Within r2SCAN-D4//ωB97X-D3(BJ), the gas-phase electron-impact dissociative ionization RuH2(CO)3 + e⁻ → H⁺ + RuH(CO)3 + 2e⁻ (remark: not checked against measurements) is found to have a thermochemical threshold at 0 K of 16.52 eV.

The reaction Zr(OCH3)3* + F* → Zr vacancy + ZrF(OCH3)3(g) at a top Zr atom (originally bonded to already come out onto the surface, 6.4 Å from its site, and has 6 F) on fluorinated m-ZrO2(-111), F areal density 18.0 × 10¹⁴ cm⁻² (rebuilt surface, 1.33 nm² simulation cell) was studied in ωB97M-V//r2SCAN+rVV10 (remark: not checked against measurements; includes a rearrangement of the surface; the surface has many rebuilt forms, and lower ones may exist; the surface is metastable, as it has a lower form), where its desorption energy of the etching product equals 3.67 eV.

Within RPBE-D3//r2SCAN+rVV10, TiCl4 adsorbed on graphite(0001) (associative (non-dissociative) adsorption at 0.77 nm⁻²) (remark: not checked against measurements) is found to have an adsorption energy, negative when adsorption is favourable of -0.46 eV.

Within rev-vdW-DF2, CNH adsorbed on CoSi2(110) exposing both Co and Si atoms is found to have a smallest bond length between C of the adsorbate and Co of the surface of 1.78 Å, a C–N bond length in the adsorbate of 1.19 Å and a N–H bond length in the adsorbate of 1.01 Å.

gaseous GeH2(NMe2) (name: (dimethylamido)dihydridogermanium) was studied in ωB97M-V without VV10//ωB97X-D3(BJ), where its μ equals 1.22 D.

Within r2SCAN + defect scattering theory, off-center Cl on the Lu site in orthorhombic lutetium monosilicide [Cmcm] (remark: not checked against measurements) is found to have a Tr(Δρ_0)/(3c) (c → 0) of 53.6 μΩ cm per at.%, a Δρ_0,a/c in the dilute limit of 78.2 μΩ cm per at.%, a b-axis residual resistivity per atomic percent in the dilute limit of 68.1 μΩ cm per at.% and a dilute-limit defect resistivity per at.% for current along c of 14.6 μΩ cm per at.%.

Within harmonic transition-state theory on rev-vdW-DF2, the reaction cyclo[C(CC)CCH(O)CHCHCH]* → cyclo[C(CC)CCH(O)CCHCH]* + H* on Mo(111) (remark: this method missed its lab check on barriers) is found to have a log10(k_1/s⁻¹), forward step, T = 200 °C of 0.7, a log10(k_1/s⁻¹), forward step, T = 300 °C of 2.9, a log10(k_1/s⁻¹), forward step, T = 400 °C of 4.5 and a log10 of the reverse rate constant in s⁻¹ at 300 °C, per site at unit coverages of 4.0.

monoclinic (P21/c) ZrO2 with Ni on 9.38% of the cation sites and compensating vacancies on 4.69% of the O sites (stress-free, one quasi-random Zr29Ni3O61 cell) was studied in r2SCAN+rVV10, where its average effective coordination number of Ni equals 5.1, its mean Ni bond length equals 2.057 Å, its average effective coordination number of Zr equals 6.5, its mean Zr bond length equals 2.130 Å, its average effective coordination number of O equals 3.4 and its mean O bond length equals 2.126 Å.

wurtzite GaN with Y on 8.33% of the cation sites ((0001) film at -2% biaxial strain, one quasi-random Ga44Y4N48 cell) was studied in DFT-PBEsol (remark: not checked against measurements), where its piezoelectrically stiffened longitudinal sound velocity along the c axis equals 7.60 km/s.

Within r2SCAN+rVV10, Ni(CO)4 adsorbed on hydroxylated α-Al2O3(0001), with 15.3 bridging OH per nm² (coverage 0.73 per nm², intact) is found to have a net atoms-in-molecules (Bader) charge on the adsorbate of 0.00 e and a change in vacuum level on adsorption of 0.19 eV.

A Zn atom (bonded to 4 O; 2.60 Å from the defect) at interstitial H (charge +1; as a hydroxyl; nearest metals Zn at 2.5 Å, Zn at 2.6 Å, Zn at 2.6 Å, In at 2.7 Å and In at 3.2 Å) in low-density amorphous InGaZnO4 (5.24 g/cm³) was studied in LAK on r2SCAN geometries (remark: such values missed their lab check; a learned potential made the glass; includes a lasting rearrangement of the glass; the sign means little, as η is near 1), where its C_Q(⁶⁷Zn) equals -11.8 MHz.

An N atom (in C8H25HfN4; bonded to 2 C and Hf; one of 2 alike) of reacted Hf(NMe2)4 (turned into C8H25HfN4 (with H from the slab, on Hf and O)) on hydroxyl-covered monoclinic HfO2(001) with a bridging OH density of 7.6 × 10¹⁴ cm⁻² (coverage 0.95 × 10¹⁴ cm⁻²) was studied in r2SCAN on r2SCAN+rVV10 geometries (remark: other products may be lower), where its Bader atomic charge q(N) in the electronic ground state equals -1.26 e, its N Bader charge (core-hole state, incl. hole charge) equals -1.19 e, its Bader electrons gained by the adsorbate upon core-hole creation (overestimates the charge transfer) equals 0.17 and its range (max − min) of N 1s shifts over like atoms in the initial-state approximation equals 0.33 eV.

Within rev-vdW-DF2, the (111) surface of NiSi2 [Fm-3m] (outer planes as cut: Si/Ni/Si/Si at depths of 0.0/0.8/1.6/3.1 Å) (remark: not checked against measurements; in this method the crystal is unstable against its neighbouring phases) is found to have a specific surface energy of 1.21 J/m².

SiH(NMe2)3 adsorbed on a free monolayer of h-BN (associative (non-dissociative) adsorption at 0.74 nm⁻²) was studied in HSE06-D3//r2SCAN+rVV10 (remark: not checked against measurements), where its adsorption energy, negative when adsorption is favourable equals -0.58 eV.

Within DFT (LDA), wurtzite Al0.67Sc0.33N with Lu on 4.17% of the cation sites (stress-free, one quasi-random Al30Sc16Lu2N48 cell, single domain) (remark: the same calculation in r2SCAN+rVV10 missed its lab check) is found to have a piezoelectric coefficient d33 of 41.7 pm/V, a piezoelectric coefficient d31 of -14.6 pm/V, a piezoelectric coefficient d15 of -2.3 pm/V and a thin-film piezoelectric coefficient d33,f along c, substrate-clamped of 17.53 pm/V.

Within hybrid DFT (HSE06), substitutional hydrogen on the tellurium site in zinc-blende ZnTe (chemical potentials referenced to the elemental phases) (remark: not checked against measurements) is found to have a ΔH_f (E_F = E_VBM + E_g/2) of 2.99 eV, an equilibrium charge state for a mid-gap Fermi level of 1 e, a defect formation energy of the +1 charge state for E_F at the valence band edge of 1.83 eV, a defect formation energy of the -1 charge state for E_F at the valence band edge of 4.69 eV and a defect formation energy of the -2 charge state for E_F at the valence band edge of 6.65 eV.

Within rev-vdW-DF2, a bilayer of WSSe (Se-W-S from the bottom) on WSe2 in AbA AbA stacking (sites lettered from the bottom, anions in capitals, strained to a common lattice) (remark: not checked against measurements) is found to have an electrostatic potential jump from the vacuum below to the vacuum above of -705.8 mV.

Within DFT (r2SCAN), an O atom (neighbours Ga at 1.79 Å (which has 3 O), Ga at 1.99 Å (5 O), In at 2.14 Å (5 O); 2.1 Å from the defect) at an O vacancy (charge +1; the missing O was bonded to 2 Ga and 1 Zn; nearest metals Zn at 2.0 Å, Ga at 2.3 Å, Ga at 2.4 Å, Ga at 3.0 Å and In at 3.4 Å) in amorphous phase of In-Ga-Zn-O with 1:3:2 cation stoichiometry (remark: a learned potential made the glass; this form is never the stable one in HSE06) is found to have a l = 0 component of the spin population in the atom's PAW augmentation sphere of 0.008 electrons and an atomic p spin population (PAW sphere) of 0.066 electrons.

The complex formed by a vacancy on the oxygen sublattice and substitutional phosphorus on the silicon site in quartz (silicon dioxide) [P3221] (total magnetization (μB): 1 for q = +2, 0 for q = +1, metastable minimum for q = +1) was studied in HISS (remark: from an extrapolated curve; such barriers missed their lab check, and real ones can be far lower), where its classical e⁻ capture barrier (CCD curve crossing, q_initial = +2) equals 2.32 eV.

Ru(chd)(CO)3 adsorbed on Ru(0001) precovered with 10.1 O per nm² (1.59 nm² cell, chd: 1,3-cyclohexadiene) was studied in RPBE//rev-vdW-DF2 (remark: the same calculation in rev-vdW-DF2 missed its lab check on clean surfaces), where its surface binding energy of the adsorbate, E_b (negative if bound) equals 1.54 eV and its change in adsorbate binding energy from the clean surface (positive = weakened, negative = strengthened) equals 2.74 eV.

The reaction O-H* + Ru(EtCp)2 → O-Ru(EtCp)* + EtCpH (Ru(EtCp)2 = bis(ethylcyclopentadienyl)ruthenium) at a full inhibitor layer of trimethoxy(propyl)silane (bound by Si(nPr)(OMe)3 + H* → SiC5H13O2* + CH4O; 2.0 per nm²), less one molecule per cell, on amorphous WO3 with 4.1 × 10¹⁴ OH/cm² (model of W native oxide) (1.46 nm² supercell) was studied in r2SCAN+rVV10 (remark: not checked against measurements; from a constrained structure, not a true saddle; one patch of a glass that a learned potential made), where its TS energy relative to separated reactants equals 0.00 eV, its activation barrier from the adsorbed state equals 1.04 eV and its E_TS(inhibited) − E_TS(uninhibited), each at its best site equals 0.12 eV.

The initial uptake of dichlorobis(cyclopentadienyl)hafnium after the inhibitor bis(dimethylamino)dimethylsilane (100 Pa; a layer with a one-molecule gap in each cell wherever it stays) on bare Cu(111) as against amorphous HfO2 with 6.7 × 10¹⁴ OH/cm² (precursor partial pressure 10 Pa) was studied in transition-state theory on rev-vdW-DF2//r2SCAN+rVV10 (no better than guessing on published processes) (remark: this method missed its lab check on sticking probabilities; first steps on ideal surfaces, not a film's selectivity; one patch of a glass that a learned potential made; the limits are for a further step that takes 1 s or no time; this approach missed its lab check on selectivity; uptake on Cu(111) may be too high; uptake on HfO2 is rough), where its log10 uptake-rate ratio, Cu(111) over HfO2, at 150 °C (lower bound) equals -1.7, its log10 uptake-rate ratio, Cu(111) over HfO2, at 250 °C (lower bound) equals -3.0, its log10 uptake-rate ratio, Cu(111) over HfO2, at 350 °C (lower bound) equals -2.7, its log10(uptake rate on Cu(111) / uptake rate on HfO2) at 150 °C, upper limit equals 5.2, its log10(uptake rate on Cu(111) / uptake rate on HfO2) at 250 °C, upper limit equals 4.1 and its log10(uptake rate on Cu(111) / uptake rate on HfO2) at 350 °C, upper limit equals 3.3.

The etch step (*Ge)2(*SiCl)GeCl + HCl(g) → (*Ge)(*SiCl)GeCl2 + *GeH (HCl breaking the Ge-Ge back bond) on Cl-terminated Si0.5Ge0.5(100)-(2×1) with one Cl per dimer atom (1.22 nm² surface cell, reaction at Ge breaking its 2.45 Å bond, initial-state bond distances 2.16 Å (Cl), 2.44 Å (Ge), 2.45 Å (Ge) and 2.47 Å (Si)) was studied in r2SCAN+rVV10 (remark: one random arrangement of the alloy), where its dipole change Δμ per cell along the outward surface normal (TS minus starting surface) equals 0.07 e Å, its Hirshfeld (stockholder) charge of the reacting chlorine atom in the activated complex equals 0.03 e, its Hirshfeld (stockholder) charge of the reacting hydrogen atom in the activated complex equals 0.03 e and its dipole change Δμ per cell along the outward surface normal (adsorbed-product state minus starting surface) equals -0.04 e Å.

Within hybrid DFT (HSE06), the complex formed by a vacancy on the gallium sublattice and substitutional tin on the gallium site in hexagonal gallium(III) nitride (charge -1, spin 1/2, about C1 symmetry, nucleus: Sn with 4 N at 1.96 to 2.11 Å, part of the defect, 4.63 Å from the atom with the most spin) is found to have a Voronoi atomic spin population ρ of 0.000 electrons.

polar orthorhombic (Pca21) Hf0.5Zr0.5O2 with Sr on 9.38% of the cation sites and compensating vacancies on 4.69% of the O sites (stress-free, one quasi-random Zr15Hf14Sr3O61 cell, single domain, axis 1 the long one and 3 along the polarization as counted from fluorite) was studied in DFT (r2SCAN) (remark: not checked against measurements), where its piezoelectric constant e33 equals -1.16 C/m2, its piezoelectric constant e31 equals -0.83 C/m2, its piezoelectric constant e32 equals -1.17 C/m2, its piezoelectric constant e15 equals 0.13 C/m2 and its piezoelectric constant e24 equals 0.61 C/m2.

dissociative electron attachment to gas-phase W(CO)2(PH3) producing W(CO)(PH3)⁻ and CO was studied in B2GP-PLYP-D3(BJ)//ωB97X-D3(BJ) (remark: not checked against measurements), where its thermochemical threshold at 0 K equals 1.80 eV.

Within DFT (r2SCAN), polar o-ZrO2 with 6.25% of the cations replaced by Mg and 3.12% of the O sites left vacant as compensation ((111) epitaxial film, 0% biaxial strain, alloy modeled by one Zr30Mg2O62 SQS) (remark: not checked against measurements; linear only in small fields) is found to have a mean static dielectric constant at fixed strain of 28.3, a film k value (static, out-of-plane, fixed strain) of 29.1, an ε_11^S (static, a = long axis) of 20.8, a b-axis static k value at fixed strain of 26.6 and a static relative permittivity ε_r along the polar c-axis at constant strain of 37.4.

Within transition-state theory on HSE06-D3(BJ)//r2SCAN+rVV10, the reaction Ru(PhEt)(Et-chd) → Ru(PhEt)* + Et-chd (Ru(PhEt)(Et-chd) = (1-ethyl-1,4-cyclohexadiene)(ethylbenzene)ruthenium) at a full inhibitor layer of butanal (bound by butanal → C4H8O*; 0.9 per nm²) on amorphous Si3N4 with 4.3 NH2 and 4.3 NH per nm² (1.16 nm² cell, gas at 10 Pa) (remark: not checked against measurements; from a constrained structure, not a true saddle; its edge-sharing tetrahedra may be unusually reactive; one patch of a glass that a learned potential made; the slab has a lower form; with estimated vibrations) is found to have an Arrhenius activation energy referenced to the adsorbed state at 250 °C of 1.84 eV, a log k (base 10, k in s⁻¹) for the surface reaction from the adsorbed state at 250 °C of -1.8 and a log10 of the reactive sticking coefficient at 250 °C of -15.5.

the reaction TiH(N(CH3)2)2Cl* → Ti(N(CH3)2)2Cl* + H* on Al-terminated Al3Ti(110) was studied in rev-vdW-DF2, where its length of the breaking Ti-H bond in the transition state equals 3.04 Å, its absolute value of the transition-state imaginary frequency, frozen slab equals 606 cm-1, its net Bader charge of the adsorbate at the transition state equals -1.82 e and its ZPE difference between transition state and initial state equals -0.10 eV.

Within r2SCAN+rVV10, the etch step (*Si)(*SiH)SiF2 + H2O(g) → (*Si)SiF2(OH) + *SiH2 (H2O breaking the Si-Si chain bond; once the site has reacted with 1 HF) on Si(110), with one H on each top Si atom (1.25 nm² cell) (remark: not checked against measurements) is found to have a pre-reaction adsorption energy, negative for a bound state of -0.25 eV, an energy of the product relative to the separated reactants of -0.21 eV and a reaction energy from the separated reactants to the product, at the best site found of -0.50 eV.

In on B's site in zinc-blende BP [F-43m] was studied in DFT (r2SCAN), where its nearest-neighbor In-P distance (charge state 0) equals 2.30 Å and its displacement of In from the lattice site in charge state 0 equals 0.05 Å.

Within RPBE//r2SCAN+rVV10, the reaction SiHCl3(g) → SiHCl2* + Cl* (dissociative adsorption; SiHCl2 goes to the Si atom and Cl to the Sb atom) at the two atoms of one dimer (bare Si and bare Sb) on otherwise H-terminated Si(001)-(2×1) (2.36 nm² surface cell) (remark: r2SCAN+rVV10 missed its lab check on barriers; a lower path may exist; other bonds change too; the surface rearranged as it relaxed) is found to have an activation barrier relative to the start of the reaction pathway of 1.06 eV, a transition state energy with respect to the isolated reactants of 1.32 eV, a reverse activation energy of 0.66 eV and a ΔE‡_overall, largest rise from any state to a subsequent one of 1.32 eV.